Simulation summary

Compound, Case, Method, Remark, Result
clean anatase TiO₂(101) surface, "Ga atom (bonded to 3 C, and to O of the surface) of intact adsorbed GaMe3, coverage 0.86 per nm²", PBEsol ΔSCF on r²SCAN+rVV10 geometries, not checked against measurements, Ga 2p3/2 CLS (ref. Ga bound to 3 C in GaMe3 gas) -1.83 eV
clean β-Ga₂O₃(010) surface, "surface Ga atom (bonded to 3 O, and to Cl of the adsorbate; 0.1 Å above the adsorbate-free surface's top heavy atom; Ga-O 1.77 to 1.91 Å, Ga-adsorbate Cl 2.30 Å; one of 2 alike) beside reacted ZrCl4 (split into Cl3Zr (on Ga and O) and Cl (on Ga)), coverage 0.73 per nm²", HSE06 ΔSCF on r²SCAN+rVV10 geometries, "its lab check passed, but had no case like this; the surface is metastable, as it has a lower form; other products may be lower", Ga 2p3/2 CLS relative to the substrate component 0.10 eV
OH-terminated amorphous InGaZnO₄ (6.9 OH nm⁻²), "surface Ga atom (bonded to 4 O, and to F of the adsorbate; 1.1 Å below the adsorbate-free surface's top heavy atom) beside the adsorbed product of the step O-H* + O-MoF5* → (O)2MoF4* + HF (earlier: MoF6 binds at O-H and loses F as HF), coverage 0.86 per nm²", PBEsol ΔSCF on r²SCAN+rVV10 geometries, "its lab check passed, but had no case like this; one small patch, and a learned potential made the glass; the surface is metastable, as it has a lower form; the product may have lower forms", Ga 2p3/2 CLS relative to the substrate component 0.80 eV
clean (101̄0)-oriented GaN surface, "surface Ga atom (bonded to 3 N, and to Br of the adsorbate; 0.2 Å below the adsorbate-free surface's top heavy atom) beside intact adsorbed HBr, coverage 1.01 per nm²", PBEsol ΔSCF on r²SCAN+rVV10 geometries, "its lab check passed, but had no case like this; at best metastable, as a reacted form is lower", Ga 2p3/2 CLS relative to the substrate component 0.54 eV
bare monoclinic ZrO2(-111), "Ga atom (bonded to 3 C, and to O of the surface) of intact adsorbed GaMe3, coverage 0.75 per nm²", r²SCAN ΔSCF on r²SCAN+rVV10 geometries, not checked against measurements, Ga 2p3/2 CLS (ref. Ga bound to 3 C in GaMe3 gas) -1.61 eV; ΔBE_initial(Ga 2p3/2) vs. Ga bonded to 3 C in gas-phase GaMe3 -0.22 eV; final-state effect on the Ga 2p3/2 core-level binding-energy shift relative to Ga bonded to 3 C in gas-phase Ga(CH3)3 -1.39 eV